Formula & Symmetry & Case & Theory & Remark & ΔEf [eV] \\
\hline
phenacite-type trigermanium tetranitride & - & neutral Ge monovacancy (V(Ge)), 28-atom supercell, N-rich conditions & DFT (PBEsol) & - & 8.98 \\
ordered Sn1.5GeSi0.5N4 & Pm & neutral antisite Sn on the Ge sublattice (Sn(Ge)) (site 1 of 2), 28-atom cell, chemical potentials of the pure elements & PET-OMat-S (machine-learned potential) & - & 0.62 \\
indium gallium nitride (InGa2N3) & P3m1 & neutral Ga monovacancy (V(Ga)) (site 1 of 4), 36-atom cell, chemical potentials of the pure elements & DFT (PBE) & doubtful & 6.56 \\
MgCdSn2O6 & R3 & neutral Sn vacancy (site 2 of 2), 40-atom cell, from the pure elements & r2SCAN meta-GGA & doubtful: it includes the strain energy of another functional's geometry & 11.57 \\
GeO2 (germanium(IV) oxide) & I41/amd & neutral Ge monovacancy (V(Ge)), 30-atom supercell, Ge-rich conditions & PET-OMat-S (machine-learned potential) & - & 10.61 \\
Hf2Ge & I4/mcm & neutral Hf-on-Ge antisite, under -2% of biaxial strain in the (001) plane, 24-atom cell, Ge-rich & PET-OMat-S (machine-learned potential) & - & 4.69 \\
ordered Sn0.0625Ge0.0625Si0.875 & P-42m & neutral Si monovacancy (V(Si)) (site 5 of 5), 32-atom cell, chemical potentials of the pure elements & DFT (PBEsol) & - & 3.52 \\
LuGa3 & Pm-3m & neutral Ga vacancy, 32-atom cell, Lu-rich & r2SCAN meta-GGA & - & 0.27 \\